Calculated properties

DFT (LDA) gives C6H12O6Re2S2 (P-1, #2) (8 GPa) (remark: doubtful) a hole mass (harmonic mean over directions) of 1.569 m_e.